Calculated properties

Crystal & System & Theory & Remark & Mean energy of the Te s level in the conduction band (above the valence band edge) [eV] & Bottom of the Te s level in the conduction band (above the valence band edge) [eV] & Top of the Te s level in the conduction band (above the valence band edge) [eV] & Filling of the Te s level in the conduction band [%] & Share on Te of the Te s level in the conduction band [%] \\
\hline
3C-SiC (F-43m) with Te on 3.12% of the Si sites (1.5×10²¹ cm⁻³) & periodic array of neutral dopants, at the undoped r2SCAN lattice, site symmetry -43m, no spin-orbit coupling & TASK on r2SCAN geometries & not checked against measurements; another form is close in energy, and other methods may prefer it & 3.77 & 3.62 & 3.87 & 0.0 & 28 \\